First-principles data

Crystal & Case & Method & Remark & Result \\
\hline
amorphous SiO₂ surface at a coverage of 4.1 OH per nm² & surface O atom (bonded to Si, and to Hf of the adsorbate; 0.4 Å below the adsorbate-free surface's top heavy atom) beside the adsorbed product of the step O-H* + Hf(NEtMe)4 → O-Hf(NEtMe)3* + HNEtMe, coverage 0.69 per nm² & r2SCAN+rVV10 & one small patch, and a learned potential made the glass; the surface is metastable, as it has a lower form; the product may have lower forms & bond length d(O-Si) 1.59 angstrom; O–Hf bond length to the adsorbate 1.97 angstrom \\
silicon (100) surface in the 2×1 reconstruction with one hydrogen atom bonded to each dimer atom & O atom (bonded to 2 Si of the surface) of reacted MoO2Cl2 (split into Cl2HMoO (with H from the slab, on Si) and O (on Si)), coverage 0.85 per nm² & r2SCAN+rVV10 & other products may be lower & adsorbate–substrate bond distance d(O–Si) 1.65 angstrom; perpendicular height above the outermost heavy atom of the adsorbate-free substrate 0.6 angstrom \\